compound & symmetry & case & method & remark & result \\
\hline
Cd2ZnS2Se & Imm2 & -1.2% uniaxial strain along [010] & PBEsol & - & energy relative to the unstrained cell 0.720 meV/atom; uniaxial stress, positive in tension -0.729 GPa \\
CdZnSSe & Pmc21 & +2.4% uniaxial strain along [010] & MACE-MPA-0 (machine-learned potential) & - & energy relative to the unstrained cell 2.441 meV/atom; uniaxial stress, positive in tension 1.325 GPa \\
PtCo3Si4 & R3 & +1.12% [11-20]/[0001] shear strain & GFN1-xTB (tight binding) & - & energy relative to the unstrained cell 0.295 meV/atom; shear stress 0.653 GPa \\
FeCo & Cmmm & +4.5% strain applied along the [100] axis & PET-OMat-S (machine-learned potential) & - & energy relative to the unstrained cell 8.331 meV/atom; uniaxial stress, positive in tension 5.115 GPa \\
TaNaN2 & R-3m & biaxially strained by +1.5% in the (0001) plane & LDA & - & energy relative to the unstrained cell 8.059 meV/atom; mean in-plane stress, positive in tension 7.343 GPa \\
Hf2SiN4 & Fd-3m & biaxially strained by +3% in the (111) plane & PET-MAD-S 1.6 (machine-learned potential) & - & energy relative to the unstrained cell 34.45 meV/atom; mean in-plane stress, positive in tension 15.50 GPa \\
dhcp metallic silver & - & +1.5% strain applied along the [1-100] axis & MACE-MPA-0 (machine-learned potential) & - & energy relative to the unstrained cell 0.911 meV/atom; uniaxial stress, positive in tension 1.068 GPa \\
ordered Mg0.5Cd0.5Te & P-4m2 & ε = +2.4% along [001], all other strain components zero & PBE+D3(BJ) & - & energy relative to the unstrained cell 2.913 meV/atom; uniaxial stress, positive in tension 1.080 GPa \\
Ga2BAs3 & P3m1 & biaxially strained by +1.2% in the (10-10) plane & PBE & - & energy relative to the unstrained cell 2.773 meV/atom; mean in-plane stress, positive in tension 1.872 GPa \\
Zn2HgCd5Se8 & P3m1 & +1% strain applied along the [0001] axis & Stillinger-Weber (force field) & - & energy relative to the unstrained cell 0.648 meV/atom; uniaxial stress, positive in tension 0.778 GPa \\
Cu3Ni2 & C2/m & ε = -3% along [100], all other strain components zero & MACE-MPA-0 (machine-learned potential) & - & energy relative to the unstrained cell 9.544 meV/atom; uniaxial stress, positive in tension -9.208 GPa \\
MoNbSe3S & P3m1 & biaxially strained by +1.5% in the (0001) plane & r2SCAN+rVV10 & doubtful: it includes the strain energy of another functional's geometry & energy relative to the unstrained cell -4.370 meV/atom \\